silicon-rich hydrogenated amorphous silicon nitride (SiN:H) with 13% H (modelled as Si52N56H16), reaction Si-N + HCl → Si-Cl + H-N of one molecule with one Si-N bond, at one 1.76 Å bond picked for a low product, with the attacked Si bonded to 1 H, 2 N and 1 Si, and the leaving N to 3 Si at angles of 119° and 125° to the bond, in the product / r2SCAN+rVV10 (remark: the glass is a bond-switching model) / Bader effective charge of the Si being attacked: 2.10 e / partial charge (Bader) on the leaving N: -1.98 e / Bader charge of the chlorine from the molecule: -0.77 e / transferred-H Bader charge: 0.46 e
CH$_{2}$-bridged OSG (SiCOH) with CH$_{2}$ at 25% of the bridging sites (modeled as Si$_{32}$C$_{16}$O$_{48}$H$_{32}$), reaction Si-O + H2S → Si-SH + H-O of one molecule with one Si-O bond, transition structure for scission of a representative 1.63 Å bond in a 144° Si–O–Si bridge, target Si bound to 4 O, departing O to 2 Si / r2SCAN+rVV10 (remark: the glass is a bond-switching model) / Bader effective charge of the Si being attacked: 3.15 e / partial charge (Bader) on the leaving O: -1.48 e / Bader charge of the sulfur from the molecule: -0.60 e / transferred-H Bader charge: 0.64 e
hydrogenated amorphous silicon carbide (SiC:H) with 42% H (modelled as Si40C44H60), reaction Si-Si + CH3OH → Si-OCH3 + H-Si of one molecule with one Si-Si bond, at one 2.47 Å bond picked as typical, with the attacked Si bonded to 3 C and 1 Si, and the leaving Si to 3 C and 1 Si at angles of 94°, 119° and 126° to the bond, at the transition state / r2SCAN+rVV10 (remark: the glass is a bond-switching model) / Bader effective charge of the Si being attacked: 2.50 e / partial charge (Bader) on the leaving Si: 2.24 e / Bader charge of the oxygen from the molecule: -1.22 e / transferred-H Bader charge: -0.12 e
Si$_{28}$B$_{6}$P$_{4}$O$_{75}$ model of BPSG with three B and two P for every 14 Si, reaction Si-O + H2S → Si-SH + H-O of one molecule with one Si-O bond, one typical scissile bond of 1.62 Å in the bare host, first coordination shell of the Si to be attacked: 4 O, of the leaving O: 2 Si subtending 143° / r2SCAN+rVV10 (remark: the glass is a bond-switching model) / Bader effective charge of the Si being attacked: 3.27 e / partial charge (Bader) on the leaving O: -1.63 e
amorphous Si$_{2}$N$_{2}$O network, reaction Si-N + CH3OH → Si-OCH3 + H-N of one molecule with one Si-N bond, at one 1.74 Å bond picked for a low product, with the attacked Si bonded to 1 O and 3 N, and the leaving N to 3 Si at angles of 115° and 121° to the bond, before the molecule comes / r2SCAN+rVV10 (remark: a learned potential made the glass) / Bader effective charge of the Si being attacked: 3.10 e / partial charge (Bader) on the leaving N: -2.29 e
amorphous Hf$_{2}$Si$_{2}$O$_{5}$N$_{2}$ network, reaction Si-O + HCl → Si-Cl + H-O of one molecule with one Si-O bond, at one 1.6 Å bond picked for a low transition state and for a low product, with the attacked Si bonded to 3 O and 1 N, and the leaving O to 1 Si and 1 Hf at an angle of 137° to the bond, at the transition state / r2SCAN+rVV10 (remark: a learned potential made the glass; the attacked bond doesn't fully break; a higher saddle may lie on the way) / Bader effective charge of the Si being attacked: 3.18 e / partial charge (Bader) on the leaving O: -1.47 e / Bader charge of the chlorine from the molecule: -0.64 e / transferred-H Bader charge: 0.55 e
a-Si:H with 10 at.% H (H$_{12}$Si$_{108}$ model), reaction Si-Si + CH3OH → Si-OCH3 + H-Si of one molecule with one Si-Si bond, at one 2.47 Å bond picked for a low transition state, with the attacked Si bonded to 4 Si, and the leaving Si to 4 Si at angles of 102°, 104° and 135° to the bond, with the molecule beside it, before it reacts / r2SCAN+rVV10 (remark: a learned potential made the glass; other bonds change too) / Bader effective charge of the Si being attacked: -0.02 e / partial charge (Bader) on the leaving Si: 0.08 e / Bader charge of the oxygen from the molecule: -1.29 e / transferred-H Bader charge: 0.65 e
OSG (SiCOH) with one methyl group per three Si atoms (modeled as Si$_{30}$C$_{10}$O$_{55}$H$_{30}$), reaction Si-CH3 + H2S → Si-SH + CH4 of one molecule with one Si-CH3 bond, product configuration for scission of one 1.84 Å bond selected as typical, originally with 3 O and 1 C on the attacked Si and 3 H and 1 Si on the outgoing C, whose other bonds lay at 107°, 113° and 114° to it / r2SCAN+rVV10 (remark: the glass is a bond-switching model) / Bader effective charge of the Si being attacked: 3.13 e / Bader charge of the sulfur from the molecule: -0.67 e